Computed values

[r2SCAN] tetragonal FeCo2AlC (iron cobalt aluminum carbide) (P4/mmm), biaxially strained by +2% in the (100) plane: net spin moment = 0.82 μB/atom
[LDA] orthorhombic NiCd3O4 (nickel cadmium oxide) (Pmmm): net spin moment = 0.00 μB/atom
[LDA] cubic Cr-Mn-Ga compound CrMn2Ga (Fm-3m), biaxially strained by +1.2% in the (001) plane: net spin moment = 0.93 μB/atom
[PBEsol] tetragonal Nb-V-Au compound NbV3Au4 (I4/mmm) (remark: doubtful): net spin moment = 0.09 μB/atom